DFT results

Calculations on [Ga(H2O)6]^3+ + C4H4O5^2- = [Ga(C4H4O5)(H2O)3]^+ + 3 H2O (aqueous) (ligand, in any protonation state: L-malate) with PBE0-D3(BJ)/SMD//B3LYP-D4 with 12 explicit outer waters (remark: the same calculation in ωB97M-V/SMD missed its lab check; the method's mean absolute error on like measurements is 2.2 log units) yield a log stability constant (log₁₀ K) at 25 °C of 9.9.

With r2SCAN+rVV10, we obtain for the reaction Si* + F* + H(Me2amd)(g) → Si(Me2amd)* + HF(g) (Me2amd = N,N'-dimethylacetamidinate) at a top Si atom (originally bonded to 3 O and 1 F) on α-cristobalite SiO2(101) with 4.9 F per nm² (1.63 nm² cell) (remark: not checked against measurements) a ligand uptake energy (negative = exothermic) of 0.78 eV.

With HSE06 at r2SCAN's lattice, we obtain for lithium in an interstitial position in m-HfO2 (charge +1, C1 symmetry, atom: the defect's Li, with 5 O and 2 Hf as neighbours) an Einstein wavenumber ν̃_E in the stiffest direction with the remaining atoms held fixed of 704 cm^-1.

Calculations on an In atom (bonded to 5 O; 3.72 Å from the defect) at an O vacancy (charge 0; the missing O was bonded to 1 In and 2 Ga; nearest metals Ga at 1.5 Å, Ga at 1.7 Å, In at 2.4 Å, In at 3.2 Å and Ga at 3.6 Å) in amorphous InGaZnO4 (cooled at 3 K/ps) with r2SCAN (remark: such values missed their lab check, which had only other elements; a learned potential made the glass; the sign means little, as η is near 1) yield a C_Q(¹¹⁵In) of 241 MHz and an electric-field-gradient (EFG) asymmetry η of 0.94.

With PBEsol, we obtain for the C11b-phase WSi2 bicrystal boundary of symmetric tilt type, with grain boundary plane (1 1 12) and rotation axis [1-10] (remark: not checked against measurements) a grain-boundary energy, γ_GB of 2.612 J m⁻².

Calculations on pseudomorphic Cu on Rh(100) with r2SCAN+rVV10 yield a pseudomorphic strain of the layer relative to its own face-centred cubic (100) plane (positive when stretched) of 6.4 %.

Calculations on the reaction Mo(NtBu)2(NMe2)2 → Mo(NtBu)2(NMe2)* + NMe2* (Mo(NtBu)2(NMe2)2 = bis(tert-butylimido)bis(dimethylamido)molybdenum) at a full inhibitor layer of acetic acid (bound by AcOH → C2H3O2* + ½ H2; 7.4 per nm²), less one molecule per cell, on bare W(110) (1.48 nm² cell, gas at 10 Pa) with transition-state theory on r2SCAN+rVV10 (remark: not checked against measurements; from a constrained structure, not a true saddle; the final products' energy is unknown; the inhibitors move aside, over an unknown barrier; with estimated vibrations) yield a base-10 logarithm of the per-site net rate in s⁻¹ at 150 °C, assuming no competing reactions of -52.2, a base-10 logarithm of the per-site net rate in s⁻¹ at 250 °C, assuming no competing reactions of -43.5 and a base-10 logarithm of the per-site net rate in s⁻¹ at 350 °C, assuming no competing reactions of -37.5.

With ωB97M-V//ωB97X-D3(BJ), we obtain for the gas-phase dissociative electron attachment e⁻ + Al(C5Me5) → Al + C5Me5⁻ (remark: not checked against measurements) a thermochemical reaction threshold ΔE(0 K) of 2.63 eV.

Calculations on the etch step ClF3(g) → Cl (on 3 Ir) + 3 F (each on 1 Ir) (ClF3 breaking its Cl-F bond) on clean Ir(111) surface (1.02 nm² supercell) with r2SCAN+rVV10 yield a zero-point correction to ΔE_r, infinitely separated reactants to product of -0.01 eV.

With r2SCAN+rVV10, we obtain for a single Co atom on unsupported monolayer hexagonal BN with one B vacancy at 4% equibiaxial tensile strain (remark: this method missed its lab check) a binding strength at the deepest site, measured from the isolated atom (positive if bound) of 8.69 eV, an E_f at the lowest-energy site (μ_Co = bulk Co) of -3.79 eV and an energy of the lowest-energy site referenced to the adatom on the pristine sheet of -7.78 eV.

With HSE06 on r2SCAN geometries, we obtain for a Zn atom (bonded to 4 O and 1 H; to 5 O without the defect; 2.16 Å from the defect) at an O vacancy holding one H (charge +1; as H on metal; the missing O was bonded to 2 In, 1 Ga and 1 Zn; nearest metals In at 2.1 Å, Zn at 2.2 Å, In at 2.2 Å, Ga at 2.5 Å and Zn at 3.0 Å) in amorphous InGaZnO_x (In/Ga/Zn molar ratio 2/1/1) (remark: such values missed their lab check; a learned potential made the glass) a zinc-67 quadrupolar coupling C_Q of 24.4 MHz.

With r2SCAN on HSE06 geometries, we obtain for a native nitrogen interstitial in beta-Si3N4 in #176 (charge +2, spin 1/2, about Cs symmetry, nucleus: N with 3 Si at 1.67 to 1.74 Å, 2.57 Å from the atom with the most spin) a C_Q(¹⁴N) of -1.56 MHz and a net spin within the atom's Voronoi cell of 0.081 electrons.